Calculated properties

According to HISS, an O vacancy near the interface of SiO2 on the polar faces of 4H-SiC (2.6 Å into the amorphous SiO2 from interface 2, the C face, (000-1), of 4H-SiC against SiO2, total charge 0, reaction: Si-Si + H2O → Si-OH + H-Si) (remark: one path at one site in one model; an end point may not be fully relaxed; the top is that of the reactants' approach, before the bond breaks; the bond breaks after this top; not checked against measurements) has a transition-state energy relative to the isolated neutral site and gas-phase H2O of 0.77 eV.